WBr5 on the Si-terminated tetragonal WSi2(112) surface at an initial Cl coverage of 6.4 atoms/nm², A = 1.24 nm²
functional: optB88-vdW//rev-vdW-DF2
remark: the same calculation in rev-vdW-DF2 missed its lab check on clean surfaces; the surface itself rearranges; the layer rearranges into a higher form than its reference, and a lower one may exist; the layer has a lower arrangement that the search missed; may include a further rebuilding of the surface
adsorption energy (negative if bound): -0.86 eV

Cl adatom on Ru(0001) already carrying 9.8 O atoms/nm², A = 1.02 nm²
functional: RPBE//rev-vdW-DF2
remark: the same calculation in rev-vdW-DF2 missed its lab check on clean surfaces
adsorption energy (negative if bound): -2.48 eV
change in adsorption energy from the clean surface (positive if weaker): 0.91 eV

EtSH adsorbed on bare anatase TiO2(001), molecularly adsorbed at 0.78 per nm²
functional: rev-vdW-DF2//r²SCAN+rVV10
remark: not checked against measurements; the real surface's reconstruction is left out; the surface is metastable, as it has a lower form; at best metastable, as a reacted form is lower in r2SCAN+rVV10; a bond of the surface opens
adsorption energy (negative if bound): -0.98 eV

Mo(CH2CHCH2)Cp(CO)2 adsorbed on Mo(321) precovered with 10.8 O per nm², A = 1.67 nm²
functional: RPBE//rev-vdW-DF2
remark: the same calculation in rev-vdW-DF2 missed its lab check on clean surfaces; an adsorbed state may be short-lived; it may split as it lands
adsorption energy (negative if bound): 0.29 eV

OH adsorbed on TiN(111) terminated by a complete F layer on the sites of the next N layer, molecularly adsorbed at 1.08 per nm²
functional: rev-vdW-DF2
remark: not checked against measurements; an idealized termination; at best metastable, as a reacted form is lower in r2SCAN+rVV10; a bond of the surface opens
adsorption energy (negative if bound): -3.24 eV

Zr(NEtMe)4 adsorbed on hydroxylated bixbyite Y2O3(111), with 3.1 bridging OH per nm², coverage 0.52 per nm², intact
functional: rev-vdW-DF2//r²SCAN+rVV10
remark: not checked against measurements
adsorption energy (negative if bound): -1.72 eV

CH3C(CH2)OH adsorbed on Ir(100)
functional: rev-vdW-DF2
remark: this method missed its lab check
adsorption energy (negative if bound): -1.83 eV
formation energy (against CH4(g), H2O(g) and H2(g)): 1.52 eV

SiH3(NMe2) adsorbed on α-cristobalite SiO2(101) with 4.9 Si-H per nm², molecularly adsorbed at 0.61 per nm²
functional: HSE06-D3//r²SCAN+rVV10
remark: not checked against measurements
adsorption energy (negative if bound): -0.43 eV

N2O adsorbed on bare GaN(10-10), coverage 1.01 per nm², intact
functional: RPBE-D3//r²SCAN+rVV10
remark: not checked against measurements
adsorption energy (negative if bound): -0.73 eV

Si2H6 on F/Rh(111) at an F precoverage of 9.9 atoms/nm², A = 1.01 nm²
functional: rev-vdW-DF2
remark: this method missed its lab check on clean surfaces; it may split as it lands
adsorption energy (negative if bound): -2.14 eV

Hf(NMe2)4 adsorbed on bare β-Si3N4(10-10), molecularly adsorbed at 0.76 per nm²
functional: ωB97M-V//r²SCAN+rVV10
remark: not checked against measurements; at best metastable, as a reacted form is lower in r2SCAN+rVV10; a bond of the surface opens
adsorption energy (negative if bound): -5.33 eV

OH adsorbed on Cu(100), with half a layer of Cl in fourfold hollows (c(2×2)), coverage 0.99 per nm², intact
functional: r²SCAN+rVV10
remark: not checked against measurements
adsorption energy (negative if bound): -2.37 eV

SiH4 adsorbed on Si-terminated MnP-type RhSi(011) (axes b < a < c) precovered with 10.1 F per nm², 1.58 nm² cell
functional: r²SCAN+rVV10//rev-vdW-DF2
remark: the same calculation in rev-vdW-DF2 missed its lab check on clean surfaces; the surface itself rearranges; the layer rearranges into a lower form than its reference; an adsorbed state may be short-lived; it may split as it lands; may include a further rebuilding of the surface
adsorption energy (negative if bound): -0.61 eV

Al(Me-amd)(CH3)2 on RuAl(110) terminated by both Al and Ru, Me-amd: N,N'-dimethylacetamidinate
functional: RPBE//rev-vdW-DF2
remark: the same calculation in rev-vdW-DF2 missed its lab check; some starts fell apart, so it may be short-lived
adsorption energy (negative if bound): 0.04 eV
formation energy (against Al(s), CH4(g), NH3(g) and H2(g)): 5.68 eV

NiCp(NO) adsorbed on Al/Ni-terminated NiAl(110) precovered with 3.0 (Cp) per nm², A = 1.64 nm²
functional: RPBE//rev-vdW-DF2
remark: the same calculation in rev-vdW-DF2 missed its lab check on clean surfaces
adsorption energy (negative if bound): 0.47 eV

AlMe2(OiPr) adsorbed on hydroxylated bixbyite In2O3(111), with 3.4 bridging OH per nm², molecularly adsorbed at 0.56 per nm²
functional: r²SCAN+rVV10
remark: not checked against measurements; counts from the monomer, though the vapour can be largely dimers
adsorption energy (negative if bound): -3.08 eV

CF2/Ge(111):H, with each top-layer Ge bonded to a single H, molecularly adsorbed at 0.80 per nm²
functional: ωB97M-V//r²SCAN+rVV10
remark: not checked against measurements; at best metastable, as a reacted form is lower in r2SCAN+rVV10
adsorption energy (negative if bound): 0.44 eV

PH3 on clean monoclinic WO3(001), molecularly adsorbed at 0.92 per nm²
functional: HSE06-D3//r²SCAN+rVV10
remark: not checked against measurements
adsorption energy (negative if bound): -0.88 eV

CO2 adsorbed on Si(111), with one Cl on each top Si atom, coverage 0.87 per nm², intact
functional: RPBE-D3//r²SCAN+rVV10
remark: not checked against measurements
adsorption energy (negative if bound): -0.12 eV

acetic acid adsorbed on fluorinated MgO(111), with 13.1 bridging F per nm², coverage 1.09 per nm², intact
functional: RPBE-D3//r²SCAN+rVV10
remark: not checked against measurements
adsorption energy (negative if bound): -0.29 eV

Al(CH3CH(CH2)CH3)3 adsorbed on Al-terminated θ-CuAl2(001) precovered with 1.1 iPr-amd per nm², 1.83 nm² cell, iPr-amd: N,N'-diisopropylacetamidinate
functional: optB88-vdW//rev-vdW-DF2
remark: the same calculation in rev-vdW-DF2 missed its lab check on clean surfaces; an adsorbed state may be short-lived
adsorption energy (negative if bound): -1.21 eV

AlI adsorbed on Al/Rh-terminated RhAl(110) precovered with 6.9 Cl per nm², 1.01 nm² cell
functional: rev-vdW-DF2
remark: this method missed its lab check on clean surfaces; an adsorbed state may be short-lived
adsorption energy (negative if bound): -3.22 eV
change in adsorption energy from the clean surface (positive if weaker): -0.12 eV

Hf(NMe2)4 adsorbed on GaAs(110), with one OH on each top Ga and one H on each top As, coverage 0.74 per nm², intact
functional: ωB97M-V//r²SCAN+rVV10
remark: not checked against measurements; the surface is metastable, as it has a lower form; at best metastable, as a reacted form is lower in r2SCAN+rVV10; a bond of the surface opens
adsorption energy (negative if bound): -2.03 eV

Ta(NtBu)(NEt2)3 adsorbed on hydroxylated wurtzite ZnO(0001), with 5.6 bridging OH per nm², molecularly adsorbed at 0.69 per nm²
functional: r²SCAN+rVV10
remark: not checked against measurements; partly dissociated, with a bond stretched by over 18%; the slab has an unscreened polarization field; a bond of the surface opens
adsorption energy (negative if bound): -2.35 eV

SiH2Cl2 adsorbed on Si-terminated Mo3Si(110) precovered with 3.7 PF3 per nm², 1.35 nm² cell
functional: r²SCAN+rVV10//rev-vdW-DF2
remark: the same calculation in rev-vdW-DF2 missed its lab check on clean surfaces; the layer rearranges into a higher form than its reference, and a lower one may exist; an adsorbed state may be short-lived
adsorption energy (negative if bound): -0.89 eV
change in adsorption energy from the clean surface (positive if weaker): 0.78 eV

WF6 on NH2/H-terminated AlN(10-10), one NH2 per top Al and one H per top N, molecularly adsorbed at 1.08 per nm²
functional: r²SCAN+rVV10
remark: not checked against measurements; at best metastable, as a reacted form is lower in r2SCAN+rVV10; a bond of the surface opens
adsorption energy (negative if bound): -1.36 eV

AlCl3 adsorbed on Al/Sc-terminated Al3Sc(111) precovered with 2.5 (MeCp) per nm², A = 2.03 nm²
functional: r²SCAN+rVV10//rev-vdW-DF2
remark: the same calculation in rev-vdW-DF2 missed its lab check on clean surfaces; the surface itself rearranges; the layer rearranges into a higher form than its reference, and a lower one may exist; an adsorbed state may be short-lived; it may split as it lands; may include a further rebuilding of the surface
adsorption energy (negative if bound): -1.48 eV

SiCl4 adsorbed on Ni/Si-terminated NiSi(111) precovered with 6.9 CO per nm², 1.16 nm² cell
functional: optB88-vdW//rev-vdW-DF2
remark: the same calculation in rev-vdW-DF2 missed its lab check on clean surfaces; the surface itself rearranges
adsorption energy (negative if bound): -0.69 eV
change in adsorption energy from the clean surface (positive if weaker): -0.17 eV

SiH3Cl/NbSi2(10-12) (Si termination, CH3O precoverage 7.8 nm⁻²), A = 1.53 nm²
functional: rev-vdW-DF2
remark: this method missed its lab check on clean surfaces; the surface itself rearranges; an adsorbed state may be short-lived; it may split as it lands
adsorption energy (negative if bound): -0.24 eV

Pt(MeCp)Me3 adsorbed on hydroxylated monoclinic HfO2(001), with 7.6 bridging OH per nm², molecularly adsorbed at 0.95 per nm²
functional: HSE06-D3//r²SCAN+rVV10
remark: not checked against measurements
adsorption energy (negative if bound): -1.01 eV

CoH(PF3)4(ads) on CoSi2(110) with Co/Si termination
functional: rev-vdW-DF2
remark: this method missed its lab check
adsorption energy (negative if bound): -0.54 eV
formation energy (against Co(s), HF(g), PH3(g) and H2(g)): -8.24 eV